First-principles data

| crystal | symmetry | theory | result |
|---|---|---|---|
| RbTlBr2 | #123 | r2SCAN+rVV10 | mean atomic volume 32.1 Å^3/atom |
| Cu(O2)F3 | P2/m | r2SCAN+rVV10 | effective electron mass at 4° to the a* axis 1.5 m0; electron effective mass along b 5.3 m0; effective electron mass at 4° to the c direction 6.2 m0 |
| Cs2Bi2US6 | #12 | r2SCAN+rVV10 | ΔHf -1.18 eV atom⁻¹ |
| ThRu3C | Pm-3m | r2SCAN | Fermi-level density of states 0.38 per eV per atom |
| In5Te | #8 | r2SCAN | unscreened plasma energy of the conduction electrons 5.19 eV; minimum unscreened plasma energy over polarizations 4.16 eV; first (lowest) plasmon energy 12.03 eV; Q_LSP (−ε′/ε″) at 633 nm 0.74; fraction of incident sunlight absorbed by an opaque specimen 25 %; luminous transmittance T_lum for a 10 nm thin film 16 % |
| BaZn(CO3)F2 | #176 | r2SCAN | Vzz(Ba) 3.72 ×10²¹ V/m²; EFG asymmetry (Ba) 0.00; magnitude of e²qQ/h at the Ba site 21.2 MHz; highest NQR transition frequency for Ba 10.6 MHz; Vzz(Zn) -2.49 ×10²¹ V/m²; EFG asymmetry (Zn) 0.00 |
| Cu2TaGe | #123 | r2SCAN | absorption cross section per particle volume (C_abs/V) for a small sphere immersed in water, 400 to 700 nm 11 μm²/μm³; absorption cross section per particle volume (C_abs/V) for a small sphere immersed in water, 700 to 1350 nm 6.4 μm²/μm³ |
| MnN2S2 | P-1 | r2SCAN+rVV10 | mean atomic volume 18.6 Å^3/atom |
| MnScInS3 | #63 | r2SCAN | C44 8.5 GPa; C55 33.4 GPa; C66 17.4 GPa |
| Ca4MgNb3N8 | #166 | r2SCAN | mean atomic volume 12.2 Å^3/atom |
| Ba3AuP | #11 | r2SCAN+rVV10 | R(450 nm) 35 %; R(550 nm) 30 %; R(633 nm) 26 %; R(650 nm) 26 % |
| ZrCu3Zn | #11 | r2SCAN | ⟨V_Bader⟩(Zr) 14.4 Å3; ⟨V_Bader⟩(Cu) 14.3 Å3; ⟨V_Bader⟩(Zn) 13.7 Å3 |